First-principles data

Compound, Space group, System, Method, Remark, Result
orthorhombic ordered Ta0.5Nb0.5C, No. 25, "neutral niobium-on-tantalum antisite, 32-site supercell", GGA-PBE, -, electronic density of states near the Fermi level (within about 0.4 eV) 0.737 states/eV per atom
monoclinic Hf2TiSi3C6, No. 8, -, GGA-PBE, doubtful, directional harmonic mean hole mass ⟨1/mh*⟩⁻¹ 1.122 m₀
rhombohedral HgInAlO4 (mercury indium aluminum oxide), No. 160, "(11-20) facet, 6.7 Å thick film", PBEsol+D3(BJ), -, E_vac − E_VBM 5.98 eV
CaF2-type CoSi2(111) surface, -, 15.3 Å thick film, DFT-LDA, doubtful: it includes the strain energy of another functional's geometry, E_surf 1.79 J m-2
L10-ordered MnGa, -, -, GGA-PBE, -, unit-cell parameter a 2.718 angstrom; cell parameter along the c axis 3.661 angstrom; mass density 7.657 g/cc; average nearest-neighbor distance ⟨dNN⟩ 2.654 angstrom; minimum distance between any two atoms 2.654 angstrom
tetragonal LaAlGe (lanthanum aluminum germanide), No. 109, "(110) facet, 6.2 Å thick film", MACE-MPA-0 (machine-learned potential), -, E_surf 0.88 J m-2
O3-type NaCrS2, R-3m, "Co substituting for Cr, 1 in 7", DFT-LDA, -, net magnetic moment of the simulation cell (spin only) 18 μ_B; maximum spin magnetic moment on a single atom 3.186 μ_B
cubic Zr6AlSn intermetallic, No. 200, -, r²SCAN, -, electronic density of states near the Fermi level (within about 0.4 eV) 1.149 states/eV per atom
monoclinic TiTaGe2Si2(100) surface, No. 5, 6.4 Å thick film, r²SCAN, -, E_surf 1.82 J m-2
rhombohedral GaAlO3 (gallium aluminum oxide), No. 161, "(11-20) facet, 7.3 Å thick film", GGA-PBE, -, E_vac − E_VBM 7.13 eV
orthorhombic TiW2ReS8 (titanium tungsten rhenium sulfide), No. 25, -, GGA-PBE, -, electronic density of states near the Fermi level (within about 0.4 eV) 0.400 states/eV per atom
orthorhombic Ru2CoAl3 intermetallic, No. 65, -, r²SCAN, -, electronic density of states near the Fermi level (within about 0.2 eV) 0.659 states/eV per atom